DFT results

formula	space group	functional	remark	result
NiZr3P2	#62	r²SCAN	-	calculated energy gap 0.0 eV
TlCeAuSe3	Cmcm	r2SCAN+rVV10	-	average Bader charge of Tl 0.61 e; average Bader charge of Ce 1.81 e; average Bader charge of Au -0.16 e; average Bader charge of Se -0.75 e
K3SiTe3	#12	r2SCAN+rVV10	-	Si–Si nearest-neighbor distance 2.39 Å; NN Si–Te separation 2.52 Å; NN K–Te separation 3.44 Å
vanadyl pyrophosphate	#60	r2SCAN+U	-	average volume of vanadium atoms by Bader partitioning 7.3 Å^3; average volume of phosphorus atoms by Bader partitioning 2.8 Å^3; average volume of oxygen atoms by Bader partitioning 14.3 Å^3
AlPSeS3	#1	r²SCAN	-	bulk elastic modulus 26 GPa
AuGaCr4S8	F-43m	r²SCAN	-	volume per atom 18 Å3/atom
Bi2NaRb5	#194	r2SCAN+rVV10	-	Na-site Vzz -3.11 ×10²¹ V/m²; Na-site field-gradient asymmetry parameter 0.00; magnitude of the Na quadrupole coupling constant 7.82 MHz; highest Na NQR frequency 3.91 MHz; Bi-site Vzz 9.34 ×10²¹ V/m²; Bi-site field-gradient asymmetry parameter 0.00
Cu2V3N	#213	r²SCAN	-	optical reflectivity R at 450 nm 55 %; optical reflectivity R at 550 nm 59 %; optical reflectivity R at 633 nm 61 %; optical reflectivity R at 650 nm 60 %
SmMnSe2O6Cl	#2	r2SCAN+U	-	Weiss temperature neglecting the 4f magnetic moments 3.4 K
Pb2BaAs2	#166	r2SCAN+rVV10	-	ε2^inter(3 eV) 26; ε2^inter(5 eV) 4.6
Zn13Yb	#226	r²SCAN	metallic, and in good metals electrons carry most of the heat	B/G 1.78; P-wave velocity VP 4.45 km/s; transverse sound velocity 2.52 km/s; Debye-averaged speed of sound 2.81 km/s; ΘD 336 K; κ_min 0.85 W/(m·K)
SnTiNiS3	#11	r²SCAN	-	energy above the convex hull 96 meV atom⁻¹; E_coh per atom 4.45 eV per atom; ρ 4.68 g/cm3; spin-orbit-corrected formation energy per atom -0.870 eV per atom
AuV3	#65	r²SCAN	-	largest local spin moment inside an integration sphere 1.12 μ_B
Li2Nb4O11	C2/c	r²SCAN	-	second-order elastic constant C46 -7.7 GPa
Y5Si2Sb2	#64	r2SCAN+rVV10	-	second-order elastic constant C11 151 GPa; second-order elastic constant C12 34.3 GPa; second-order elastic constant C13 34.7 GPa; second-order elastic constant C22 128 GPa; second-order elastic constant C23 20.3 GPa; second-order elastic constant C33 130 GPa
In2RhBa	#63	r²SCAN	-	NN Rh–In separation 2.79 Å; NN Ba–Rh separation 3.04 Å